| Formula | Symmetry | Case | Method | Result |
|---|---|---|---|---|
| TaMnRuRh (110) surface | F-43m | TaMnRuRh termination above TaMnRuRh | DFT-r2SCAN | out-of-plane displacement of outer tantalum atoms (positive away from the slab centre) -0.12 Å; out-of-plane displacement of outer manganese atoms (positive away from the slab centre) 0.21 Å; out-of-plane displacement of outer ruthenium atoms (positive away from the slab centre) -0.12 Å; out-of-plane displacement of outer rhodium atoms (positive away from the slab centre) -0.12 Å |
| alluaudite-type Na3In2(PO4)3 (010) surface | - | a half-occupied layer of Na2O4 termination above Na | DFT-r2SCAN | out-of-plane displacement of outer oxygen atoms (positive away from the slab centre) -0.01 Å; out-of-plane displacement of outer sodium atoms (positive away from the slab centre) 0.01 Å |
| Ge8Se7S (001) surface | P-1 | 4 Ge termination above 4 Se | r²SCAN+rVV10 | out-of-plane displacement of outer germanium atoms (positive away from the slab centre) -0.04 Å |
| SeO2 (001) surface | P2_12_12_1 | O termination above Se | r²SCAN+rVV10 | out-of-plane displacement of outer oxygen atoms (positive away from the slab centre) -0.05 Å |
| tetragonal MgF2 (101) surface | - | F termination above Mg | DFT-r2SCAN | out-of-plane displacement of outer fluorine atoms (positive away from the slab centre) -0.04 Å |
| Zr4NbC5 (110) surface | I4/mmm | Zr4NbC5 termination above Zr4NbC5 | DFT-r2SCAN | out-of-plane displacement of outer niobium atoms (positive away from the slab centre) -0.28 Å; out-of-plane displacement of outer zirconium atoms (positive away from the slab centre) -0.06 Å |
| K2PbCr2O8 | R-3m | (0001) surface, ending in K over 3 O | DFT-r2SCAN | out-of-plane displacement of outer potassium atoms (positive away from the slab centre) -0.12 Å |
| SrPdAs (10-10) surface | P6_3/mmc | a half-occupied layer of Sr termination above PdAs | DFT-r2SCAN | out-of-plane displacement of outer strontium atoms (positive away from the slab centre) -0.37 Å |
| rutile VO2 | P42/mnm | (101) surface, ending in O over V | DFT-r2SCAN | out-of-plane displacement of outer oxygen atoms (positive away from the slab centre) 0.03 Å |
| Li4Sr3Si2N6 | C2/m | (11-1) surface, ending in Li over LiSrN | DFT-r2SCAN | out-of-plane displacement of outer lithium atoms (positive away from the slab centre) -0.02 Å |
| tetragonal Sr2FeMoO6 (001) surface | I4/m | a half-occupied layer of Sr2O2 termination above FeMoO4 | DFT-r2SCAN | out-of-plane displacement of outer oxygen atoms (positive away from the slab centre) -0.01 Å; out-of-plane displacement of outer strontium atoms (positive away from the slab centre) -0.42 Å |
| Fe(BF4)2 | C2/m | (100) surface, ending in half a plane of F over B, half a plane of F and 2 F | r²SCAN+U+rVV10 | out-of-plane displacement of outer fluorine atoms (positive away from the slab centre) 0.02 Å |